Calculated properties

PBEsol + non-self-consistent spin-orbit coupling on rescaled r2SCAN geometries run on NbSi₂ (niobium silicide) (P6₂22, #180), freestanding (0001) thin film (t = 0.66 nm), 3-atomic-layer film with current flowing along [101̄0] at 300 K (remark: not checked against measurements) finished: Sharvin conductance per unit width with E_F shifted by -0.2 eV = 5.14 G₀/nm, Sharvin conductance per unit width with E_F shifted by -0.1 eV = 4.38 G₀/nm, Sharvin conductance per unit width with E_F shifted by +0.1 eV = 4.93 G₀/nm, Sharvin conductance per unit width with E_F shifted by +0.2 eV = 4.70 G₀/nm
r2SCAN run on ZrN (zirconium nitride) (Fm3̄m, #225), freestanding (100) thin film (t = 0.92 nm), 4-atomic-layer film with current flowing along [011] at 300 K (remark: not checked against measurements) finished: ballistic conductance per unit width G/W = 12.5 G₀/nm, Sharvin conductance per unit cross section G_Sh/A = 1.06 ×10¹⁵ S/m², ballistic conductance per area normalized to the bulk value = 0.936, ratio of electrical conductivity to that of the bulk for a common constant relaxation time = 0.767
r2SCAN run on Al (Fm3̄m, #225), freestanding (111) thin film (t = 0.92 nm), 4-atomic-layer film with current flowing along [12̄1] at 300 K (remark: not checked against measurements) finished: Sharvin conductance per unit width with E_F shifted by -0.2 eV = 16.3 G₀/nm, Sharvin conductance per unit width with E_F shifted by -0.1 eV = 16.3 G₀/nm, Sharvin conductance per unit width with E_F shifted by +0.1 eV = 16.6 G₀/nm, Sharvin conductance per unit width with E_F shifted by +0.2 eV = 16.9 G₀/nm
PBEsol on rescaled r2SCAN geometries run on TiSi (titanium silicide) (Pnma, #62), freestanding (010) thin film (t = 0.18 nm), 1-atomic-layer slab, [001] transport direction, 300 K (remark: not checked against measurements; partly reconstructed from the ideal cut; functionals differ widely on its moments) finished: Sharvin conductance per unit width with E_F shifted by -0.2 eV = 0.920 G₀/nm, Sharvin conductance per unit width with E_F shifted by -0.1 eV = 0.405 G₀/nm, Sharvin conductance per unit width with E_F shifted by +0.1 eV = 0.267 G₀/nm, Sharvin conductance per unit width with E_F shifted by +0.2 eV = 1.14 G₀/nm
RPBE on rescaled r2SCAN geometries run on Al3Sc (Pm-3m), free-standing 0.47 nm thick (111) film, 2 atomic layers, 300 K, current along [10-1] (remark: not checked against measurements) finished: Sharvin conductance per unit width with E_F shifted by -0.2 eV = 5.70 G₀/nm, Sharvin conductance per unit width with E_F shifted by -0.1 eV = 5.63 G₀/nm, Sharvin conductance per unit width with E_F shifted by +0.1 eV = 4.97 G₀/nm, Sharvin conductance per unit width with E_F shifted by +0.2 eV = 4.65 G₀/nm
r2SCAN run on Ir (Fm3̄m, #225), freestanding (111) thin film (t = 1.11 nm), 5 atomic layers thick, top surface covered by an ordered fluorine overlayer at 7.8 atoms nm⁻², T = 300 K, current ∥ [12̄1] (remark: not checked against measurements) finished: Sharvin conductance per unit width with E_F shifted by -0.2 eV = 21.7 G₀/nm, Sharvin conductance per unit width with E_F shifted by -0.1 eV = 22.1 G₀/nm, Sharvin conductance per unit width with E_F shifted by +0.1 eV = 20.3 G₀/nm, Sharvin conductance per unit width with E_F shifted by +0.2 eV = 20.9 G₀/nm
PBEsol on rescaled r2SCAN geometries run on Ta (Im3̄m, #229), freestanding (111) thin film (t = 1.81 nm), 19-atomic-layer film with current flowing along [101̄] at 300 K (remark: not checked against measurements; functionals differ widely on its moments) finished: ballistic conductance per unit width G/W = 16.9 G₀/nm, Sharvin conductance per unit cross section G_Sh/A = 0.728 ×10¹⁵ S/m², ballistic conductance per area normalized to the bulk value = 0.406, ratio of electrical conductivity to that of the bulk for a common constant relaxation time = 0.159
RPBE on rescaled r2SCAN geometries run on W (Im3̄m, #229), freestanding (110) thin film (t = 0.67 nm), 3 atomic layers thick, top surface covered by an ordered nitrogen overlayer at 7 atoms nm⁻², T = 300 K, current ∥ [11̄1̄] (remark: not checked against measurements) finished: ballistic conductance per unit width G/W = 7.99 G₀/nm, Sharvin conductance per unit cross section G_Sh/A = 0.912 ×10¹⁵ S/m², ballistic conductance per area normalized to the bulk value = 1.06, ratio of electrical conductivity to that of the bulk for a common constant relaxation time = 0.653, ballistic conductance normalised by that of the bare film for the same transport direction = 0.661
PBEsol on rescaled r2SCAN geometries run on Ru (P6₃/mmc, #194), freestanding (0001) thin film (t = 1.71 nm), 8 atomic layers thick, top surface covered by an ordered oxygen overlayer at 7.9 atoms nm⁻², T = 300 K, current ∥ [11̄00] (remark: not checked against measurements) finished: ballistic conductance per unit width G/W = 28.7 G₀/nm, Sharvin conductance per unit cross section G_Sh/A = 1.31 ×10¹⁵ S/m², ballistic conductance per area normalized to the bulk value = 0.925, ratio of electrical conductivity to that of the bulk for a common constant relaxation time = 0.669, ballistic conductance normalised by that of the bare film for the same transport direction = 0.859
PBEsol on rescaled r2SCAN geometries run on RuAl (Pm-3m), free-standing 1.81 nm thick (111) film, 21 atomic layers, both faces Al-terminated, 300 K, current along [10-1] (remark: not checked against measurements) finished: Sharvin conductance per unit width with E_F shifted by -0.2 eV = 20.8 G₀/nm, Sharvin conductance per unit width with E_F shifted by -0.1 eV = 21.0 G₀/nm, Sharvin conductance per unit width with E_F shifted by +0.1 eV = 18.2 G₀/nm, Sharvin conductance per unit width with E_F shifted by +0.2 eV = 16.3 G₀/nm
PBEsol on rescaled r2SCAN geometries run on MoSi₂ (molybdenum silicide) (I4/mmm, #139), freestanding (110) thin film (t = 0.68 nm), 3 atomic layers thick, top surface covered by an ordered nitrogen overlayer at 5.6 atoms nm⁻², T = 300 K, current ∥ [11̄0] (remark: not checked against measurements) finished: Sharvin conductance per unit width with E_F shifted by -0.2 eV = 4.28 G₀/nm, Sharvin conductance per unit width with E_F shifted by -0.1 eV = 3.78 G₀/nm, Sharvin conductance per unit width with E_F shifted by +0.1 eV = 2.98 G₀/nm, Sharvin conductance per unit width with E_F shifted by +0.2 eV = 2.53 G₀/nm
r2SCAN run on NiSi (nickel silicide) (Pnma, #62), freestanding (010) thin film (t = 0.67 nm), 4 atomic layers thick, top surface covered by an ordered hydrogen overlayer at 3.5 atoms nm⁻², T = 300 K, current ∥ [100] (remark: not checked against measurements) finished: Sharvin conductance per unit width with E_F shifted by -0.2 eV = 3.26 G₀/nm, Sharvin conductance per unit width with E_F shifted by -0.1 eV = 3.79 G₀/nm, Sharvin conductance per unit width with E_F shifted by +0.1 eV = 4.10 G₀/nm, Sharvin conductance per unit width with E_F shifted by +0.2 eV = 5.01 G₀/nm
RPBE on rescaled r2SCAN geometries run on Pt-Al compound PtAl (P2₁3, #198), freestanding (111) thin film (t = 0.84 nm), Pt-terminated upper face with the next Al layer 0.87 Å below the cut, dissimilar lower face, 12 atomic layers, I ∥ [12̄1] at 300 K (remark: not checked against measurements) finished: Sharvin conductance per unit width with E_F shifted by -0.2 eV = 3.80 G₀/nm, Sharvin conductance per unit width with E_F shifted by -0.1 eV = 3.43 G₀/nm, Sharvin conductance per unit width with E_F shifted by +0.1 eV = 2.10 G₀/nm, Sharvin conductance per unit width with E_F shifted by +0.2 eV = 2.49 G₀/nm
r2SCAN run on Nb (Im3̄m, #229), freestanding (110) thin film (t = 0.94 nm), 4-atomic-layer film with current flowing along [001] at 300 K (remark: not checked against measurements) finished: Sharvin conductance per unit width with E_F shifted by -0.2 eV = 21.8 G₀/nm, Sharvin conductance per unit width with E_F shifted by -0.1 eV = 21.0 G₀/nm, Sharvin conductance per unit width with E_F shifted by +0.1 eV = 18.8 G₀/nm, Sharvin conductance per unit width with E_F shifted by +0.2 eV = 17.5 G₀/nm
PBEsol on rescaled r2SCAN geometries run on Cu-Al compound Cu₃Al (Pmmn, #59), freestanding (100) thin film (t = 0.21 nm), 1-atomic-layer slab, lattice constant a smaller than b, T = 300 K, I ∥ [010] (remark: not checked against measurements) finished: ballistic conductance per unit width G/W = 3.78 G₀/nm, Sharvin conductance per unit cross section G_Sh/A = 1.40 ×10¹⁵ S/m², ballistic conductance per area normalized to the bulk value = 1.46, ratio of electrical conductivity to that of the bulk for a common constant relaxation time = 1.42
PBEsol on rescaled r2SCAN geometries run on Cu (Fm3̄m, #225), freestanding (111) thin film (t = 0.62 nm), 3 atomic layers thick, top surface covered by an ordered hydrogen overlayer at 9 atoms nm⁻², T = 300 K, current ∥ [101̄] (remark: not checked against measurements) finished: Sharvin conductance per unit width with E_F shifted by -0.2 eV = 6.34 G₀/nm, Sharvin conductance per unit width with E_F shifted by -0.1 eV = 5.81 G₀/nm, Sharvin conductance per unit width with E_F shifted by +0.1 eV = 5.55 G₀/nm, Sharvin conductance per unit width with E_F shifted by +0.2 eV = 6.22 G₀/nm
PBEsol on rescaled r2SCAN geometries run on CoSi₂ (cobalt silicide) (Fm3̄m, #225), freestanding (111) thin film (t = 1.23 nm), atomic layers: 12, termination: Si on Co (both surfaces), as-cut outer layer spacing: 0.77 Å, adsorbate: Cl (ordered, top surface), coverage: 8.2 atoms/nm², temperature: 300 K, current direction: [101̄] (remark: not checked against measurements) finished: ballistic conductance per unit width G/W = 11.0 G₀/nm, Sharvin conductance per unit cross section G_Sh/A = 0.696 ×10¹⁵ S/m², ballistic conductance per area normalized to the bulk value = 0.865, ratio of electrical conductivity to that of the bulk for a common constant relaxation time = 0.661, ballistic conductance normalised by that of the bare film for the same transport direction = 0.814
RPBE on rescaled r2SCAN geometries run on Ni-Al compound NiAl (Pm3̄m, #221), freestanding (110) thin film (t = 0.61 nm), 3 atomic layers thick, top surface covered by an ordered fluorine overlayer at 8.6 atoms nm⁻², T = 300 K, current ∥ [11̄0] (remark: not checked against measurements) finished: Sharvin conductance per unit width with E_F shifted by -0.2 eV = 7.19 G₀/nm, Sharvin conductance per unit width with E_F shifted by -0.1 eV = 7.17 G₀/nm, Sharvin conductance per unit width with E_F shifted by +0.1 eV = 6.81 G₀/nm, Sharvin conductance per unit width with E_F shifted by +0.2 eV = 6.46 G₀/nm
PBEsol + non-self-consistent spin-orbit coupling on rescaled r2SCAN geometries run on MoP (molybdenum phosphide) (P6̄m2, #187), freestanding (0001) thin film (t = 1.75 nm), thickness 11 atomic layers, two Mo-terminated surfaces, T = 300 K, I ∥ [11̄00] (remark: not checked against measurements) finished: Sharvin conductance per unit width with E_F shifted by -0.2 eV = 15.4 G₀/nm, Sharvin conductance per unit width with E_F shifted by -0.1 eV = 14.4 G₀/nm, Sharvin conductance per unit width with E_F shifted by +0.1 eV = 12.9 G₀/nm, Sharvin conductance per unit width with E_F shifted by +0.2 eV = 13.1 G₀/nm
PBEsol on rescaled r2SCAN geometries run on WSi₂ (tungsten silicide) (I4/mmm, #139), freestanding (001) thin film (t = 0.39 nm), [110] transport at 300 K, 3 atomic layers, two Si-terminated surfaces with an as-cut outer Si–W interlayer distance of 1.29 Å (remark: not checked against measurements; a lower magnetic state may have been missed) finished: ballistic conductance per unit width G/W = 7.55 G₀/nm, Sharvin conductance per unit cross section G_Sh/A = 1.50 ×10¹⁵ S/m², ballistic conductance per area normalized to the bulk value = 10.9, ratio of electrical conductivity to that of the bulk for a common constant relaxation time = 8.50
PBEsol + non-self-consistent spin-orbit coupling on rescaled r2SCAN geometries run on WC (P-6m2), free-standing 0.44 nm thick (11-20) film, 3 atomic layers, 300 K, current along [1-100] (remark: not checked against measurements; functionals differ widely on its moments) finished: ballistic conductance per unit width G/W = 2.42 G₀/nm, Sharvin conductance per unit cross section G_Sh/A = 0.430 ×10¹⁵ S/m², ballistic conductance per area normalized to the bulk value = 1.44, ratio of electrical conductivity to that of the bulk for a common constant relaxation time = 0.686
PBEsol + non-self-consistent spin-orbit coupling on rescaled r2SCAN geometries run on Au (Fm3̄m, #225), freestanding (111) thin film (t = 1.43 nm), 6-atomic-layer film with current flowing along [101̄] at 300 K (remark: not checked against measurements) finished: ballistic conductance per unit width G/W = 17.2 G₀/nm, Sharvin conductance per unit cross section G_Sh/A = 0.941 ×10¹⁵ S/m², ballistic conductance per area normalized to the bulk value = 1.03, ratio of electrical conductivity to that of the bulk for a common constant relaxation time = 0.974
PBEsol + non-self-consistent spin-orbit coupling on rescaled r2SCAN geometries run on Ir-Al compound IrAl (Pm3̄m, #221), freestanding (110) thin film (t = 1.06 nm), 5-atomic-layer film with current flowing along [11̄0] at 300 K (remark: not checked against measurements) finished: Sharvin conductance per unit width with E_F shifted by -0.2 eV = 5.84 G₀/nm, Sharvin conductance per unit width with E_F shifted by -0.1 eV = 5.71 G₀/nm, Sharvin conductance per unit width with E_F shifted by +0.1 eV = 4.49 G₀/nm, Sharvin conductance per unit width with E_F shifted by +0.2 eV = 4.26 G₀/nm
RPBE on rescaled r2SCAN geometries run on Pd₂Si (palladium silicide) (P6̄2m, #189), freestanding (0001) thin film (t = 0.19 nm), 1 atomic layer, both faces Pd/Si-terminated and cut 1.75 Å above the next Pd/Si layer, 300 K, current along [11-20] (remark: not checked against measurements) finished: ballistic conductance per unit width G/W = 2.82 G₀/nm, Sharvin conductance per unit cross section G_Sh/A = 1.11 ×10¹⁵ S/m², ballistic conductance per area normalized to the bulk value = 3.09, ratio of electrical conductivity to that of the bulk for a common constant relaxation time = 3.29
PBEsol on rescaled r2SCAN geometries run on Ag (Fm3̄m, #225), freestanding (110) thin film (t = 1.16 nm), 8-atomic-layer film with current flowing along [11̄0] at 300 K (remark: not checked against measurements) finished: Sharvin conductance per unit width with E_F shifted by -0.2 eV = 13.6 G₀/nm, Sharvin conductance per unit width with E_F shifted by -0.1 eV = 14.3 G₀/nm, Sharvin conductance per unit width with E_F shifted by +0.1 eV = 14.3 G₀/nm, Sharvin conductance per unit width with E_F shifted by +0.2 eV = 14.0 G₀/nm
RPBE on rescaled r2SCAN geometries run on TaN (P-6m2), free-standing 2.16 nm thick (0001) film, 15 atomic layers, both faces Ta-terminated, 300 K, current along [11-20] (remark: not checked against measurements; functionals differ widely on its moments) finished: ballistic conductance per unit width G/W = 9.14 G₀/nm, Sharvin conductance per unit cross section G_Sh/A = 0.324 ×10¹⁵ S/m², ballistic conductance per area normalized to the bulk value = 7.85, ratio of electrical conductivity to that of the bulk for a common constant relaxation time = 6.82
PBEsol run on Co (P6₃/mmc, #194), freestanding (112̄0) thin film (t = 0.74 nm), 6-atomic-layer film with current flowing along [0001] at 300 K (remark: not checked against measurements) finished: ballistic conductance per unit width G/W = 9.41 G₀/nm, Sharvin conductance per unit cross section G_Sh/A = 0.991 ×10¹⁵ S/m², ballistic conductance per area normalized to the bulk value = 0.714, ratio of electrical conductivity to that of the bulk for a common constant relaxation time = 0.785, percentage of ballistic conductance carried by majority-spin electrons = 47 %
PBEsol on rescaled r2SCAN geometries run on Rh (Fm-3m), free-standing 0.38 nm thick (100) film, 2 atomic layers, 300 K, current along [011] (remark: not checked against measurements; functionals differ widely on its moments) finished: ballistic conductance per unit width G/W = 12.0 G₀/nm, Sharvin conductance per unit cross section G_Sh/A = 2.46 ×10¹⁵ S/m², ballistic conductance per area normalized to the bulk value = 1.06, ratio of electrical conductivity to that of the bulk for a common constant relaxation time = 0.695, percentage of ballistic conductance carried by majority-spin electrons = 46 %
RPBE on rescaled PBEsol geometries run on Pt (Fm3̄m, #225), freestanding (111) thin film (t = 1.81 nm), 8-atomic-layer film with current flowing along [101̄] at 300 K (remark: not checked against measurements) finished: ballistic conductance per unit width G/W = 42.0 G₀/nm, Sharvin conductance per unit cross section G_Sh/A = 1.77 ×10¹⁵ S/m², ballistic conductance per area normalized to the bulk value = 0.879, ratio of electrical conductivity to that of the bulk for a common constant relaxation time = 0.695
r2SCAN run on Os (P63/mmc), free-standing 1.08 nm thick (0001) film, 5 atomic layers, 300 K, current along [1-100] (remark: not checked against measurements) finished: ballistic conductance per unit width G/W = 21.7 G₀/nm, Sharvin conductance per unit cross section G_Sh/A = 1.56 ×10¹⁵ S/m², ballistic conductance per area normalized to the bulk value = 1.38, ratio of electrical conductivity to that of the bulk for a common constant relaxation time = 1.08
r2SCAN run on NiSi₂ (nickel silicide) (Fm3̄m, #225), freestanding (111) thin film (t = 0.62 nm), atomic layers: 6, termination: Si on Ni (both surfaces), as-cut outer layer spacing: 0.78 Å, adsorbate: H (ordered, top surface), coverage: 8 atoms/nm², temperature: 300 K, current direction: [12̄1] (remark: not checked against measurements; magnetic here, unlike the bulk, perhaps spuriously) finished: Sharvin conductance per unit width with E_F shifted by -0.2 eV = 5.35 G₀/nm, Sharvin conductance per unit width with E_F shifted by -0.1 eV = 4.68 G₀/nm, Sharvin conductance per unit width with E_F shifted by +0.1 eV = 4.35 G₀/nm, Sharvin conductance per unit width with E_F shifted by +0.2 eV = 3.96 G₀/nm
RPBE on rescaled r2SCAN geometries run on VSi2 (P6222), free-standing 0.84 nm thick (0001) film, 4 atomic layers, 300 K, current along [10-10] (remark: not checked against measurements) finished: ballistic conductance per unit width G/W = 3.70 G₀/nm, Sharvin conductance per unit cross section G_Sh/A = 0.336 ×10¹⁵ S/m², ballistic conductance per area normalized to the bulk value = 0.819, ratio of electrical conductivity to that of the bulk for a common constant relaxation time = 1.04, percentage of ballistic conductance carried by majority-spin electrons = 38 %